Calculated properties

the reaction Al(EtCp)I2* → Al(EtCp)I* + I* on Al/Co-terminated CoAl(110) was studied in harmonic transition-state theory on RPBE//rev-vdW-DF2 (remark: a bond is so stretched that an adsorbate may be little more than its pieces; the barrier may be far too high, as the path may not begin at the reactant's lowest pose), where its lg(k_fwd/s⁻¹) at 200 °C equals 3.1, its lg(k_fwd/s⁻¹) at 300 °C equals 4.7 and its lg(k_fwd/s⁻¹) at 400 °C equals 5.8. perovskite-type BaTiO3 with 2 Ga on the Ti sublattice and 1 vacancy on the O sublattice per 8 formula units (lowest-energy configuration found, zero stress, space group P4mm, pseudocubic axes with a ≤ b ≤ c) was studied in PBEsol on r²SCAN+rVV10 geometries (remark: not checked against measurements), where its average gallium Born charge along a equals 4.39 e, its average Born effective charge of Ga along the b axis equals 4.39 e, its mean Ga Born charge Z* parallel to the c axis equals 2.27 e, its average oxygen Born charge along a equals -3.02 e, its average Born effective charge of O along the b axis equals -3.02 e and its mean O Born charge Z* parallel to the c axis equals -2.65 e. RuO4 adsorbed on Ru(0001) with a precoverage of 5.9 NH nm⁻² (surface cell area 1.02 nm²) was studied in RPBE//rev-vdW-DF2 (remark: the same calculation in rev-vdW-DF2 missed its lab check on clean surfaces; an adsorbed state may be short-lived; it may split as it lands; a ligand has nearly left the adsorbed molecule), where its adsorption energy relative to that on the clean surface (positive = destabilized) equals 0.93 eV. Within PBEsol on r²SCAN geometries, vacancy-mediated zinc diffusion in TaSi2 (tantalum disilicide) in P6222 (substitutional on the Si site, paired with V_Si) (remark: not checked against measurements; activation energies built on it missed their lab check) is found to have an activation energy for migration within the (001) plane of 0.81 eV, an upper-bound activation energy for migration in three dimensions of 0.89 eV and a maximum saddle-point energy of the dopant-moving jumps, with the lowest dopant–vacancy pair as zero of 0.81 eV. tetragonal (P42/nmc) HfO2 with Al on 6.25% of the cation sites and Nb on 6.25% of the cation sites (stress-free, one quasi-random Hf28Al2Nb2O64 cell) was studied in DFT-HSE06 (remark: not checked against measurements; the tetragonal cell is distorted, and is tetragonal only on average), where its theoretical bandgap (counting any defect levels) equals 4.9 eV. Within r²SCAN-D4/SMD//B3LYP-D4, the aqueous cleavage of the Si-Sn bond of SiH2(OH)-SnH3 (a cluster model of SiGeSn) by F⁻ (3 further explicit waters, etchant at 1 mol/L, direct path with no adduct) (remark: this method missed its lab check; a lower path may exist) is found to have a free energy of activation ΔG_act (25 °C, max. rise from reactants or any prior minimum) of 42.6 kJ/mol and a base-10 logarithm of the per-bond Eyring rate in s⁻¹ at 25 °C and an etchant concentration of 1 mol L⁻¹ of 5.3. Within r²SCAN+rVV10, an amorphous HfO2 surface with an initial OH density of 6.7 nm⁻², after uptake of 3.3 HCl nm⁻² (1.20 nm² surface cell) (remark: a rebuilt layer, which a real surface needn't reach; one patch of a glass that a learned potential made) is found to have a N_broken (back bonds, per cell) of 2. Within DFT-HSE06, a Si atom (bonded to 3 Si at 2.29 to 2.38 Å; 0.0 Å from the defect's centre; 1.0 Å into the Si from the interface) at a Si dangling bond (backed by three Si) (charge +1; 1.0 Å into the Si from the interface) in a stack of Si(001)–HfSiO4 interface (remark: one small model of the interface) is found to have an IAO-derived net atomic charge q(Si) in the ground state of 0.24 e. Within DFT-r2SCAN, H interstitial in an amorphous In-Zn mixed oxide (In:Zn = 2:1 by moles of metal) (remark: a learned potential made the glass; not checked against measurements; leaves out levels buried in the valence band; some of its traps are shallow in r2SCAN, and may ionise in a larger cell) is found to have a standard deviation over sites of the filled Kohn-Sham defect level (charge -1, as a hydroxyl beside two trapped electrons) of 0.29 eV. Zn diffusion along the Σ5 (310)[001] symmetric tilt grain boundary in fcc Cu was studied in RPBE (remark: the same calculation in r2SCAN missed its lab check; may depend on the cell's width), where its Zn interstitial(cy) migration barrier along [1-30] equals 0.69 eV. Within r²SCAN ΔSCF, an O atom (neighbours Ga at 1.88 Å (which has 4 O), In at 2.20 Å (5 O), In at 2.25 Å (6 O), In at 2.33 Å (5 O); 2.71 Å from the defect) at an O vacancy holding one H (charge +1; as H on metal; the missing O was bonded to 3 In; nearest metals In at 2.0 Å, In at 2.0 Å, In at 2.2 Å, Ga at 3.5 Å and Zn at 3.7 Å) in amorphous InGaZnO_x (In/Ga/Zn molar ratio 3/1/2) (remark: not checked against measurements; a learned potential made the glass; without the cell's charged background, about 0.2 eV higher per unit of positive charge) is found to have a ΔEB(O 1s) with respect to the pristine-film O average of 0.71 eV. perovskite SrTiO3:Bi,Na (1 Bi_Sr + 1 Na_Sr per 4 f.u.) (lowest-energy configuration found, zero stress, space group Pm, pseudocubic axes with a ≤ b ≤ c) was studied in DFT-PBEsol (remark: not checked against measurements; the cell is polar, so this may be a frozen ferroelectric's response; omits the quantum motion that keeps real SrTiO3 non-polar; includes local shifts around the defects), where its polarization P from ionic displacements and formal charges equals 38.8 μC cm⁻². Within HSE06 on r²SCAN geometries, the silicon vacancy in the silicon core of the Lomer dislocation in SiC (carborundum) in F-43m (Burgers vector 1/2⟨110⟩, line along ⟨110⟩, glide plane (001), core structure: 5/7 ring, one defect per 12.3 Å of line) (remark: the same calculation in r2SCAN missed its lab check in Si; the crystal between the cell's cores is strongly sheared; a neighbour fills the vacancy at the core or in the bulk) is found to have a segregation energy from the bulk (charge state +2) to the dislocation core (charge state +1), Fermi level at mid-gap, sign chosen so that positive means attraction of 2.98 eV, a defect–dislocation binding energy for q = +2, positive for attraction of 2.89 eV and a defect–dislocation binding energy for q = +1, positive for attraction of 3.29 eV. a Si DB (back bonds: 2 Ge, 1 O) near the HfO2/SiO2/Si0.75Ge0.25(001) interface (Si0.75Ge0.25 pseudomorphic to Si) (0.4 Å into the Si0.75Ge0.25 from interface 4, the lower (001) face of Si0.75Ge0.25 against SiO2, total charge 0, reaction: Si-H + H2O → Si-OH + H2) was studied in r²SCAN+rVV10 (remark: one path at one site in one model; not checked against measurements), where its initial state (IS) energy with the noninteracting neutral passivated defect and H2O gas molecule as the reference equals -1.58 eV and its energy at the top of the reaction barrier, taking the isolated uncharged passivated site plus H2O in vacuum as zero equals 0.86 eV. wurtzite Al0.67Sc0.33N doped with Zn on 18.8% of cation sites and charge-compensated by vacancies on 6.25% of the N sites (zero pressure, single Al23Sc16Zn9N45 SQS realization, lowest switching path found with all atoms free to move independently, 48 f.u.) was studied in DFT-r2SCAN (remark: not checked against measurements), where its activation barrier for ferroelectric switching equals 35.1 meV per formula unit. Within RPBE on rescaled r²SCAN geometries, a free-standing wire, 2.04 nm across and running along [110], of Ag (metallic silver) in Fm-3m (55 atoms/cell) (remark: not checked against measurements) is found to have an E − E_bulk per atom at 0 K of 0.135 eV atom⁻¹ and a (E − E_bulk)/A at 0 K (A the nominal surface area) of 0.61 J/m².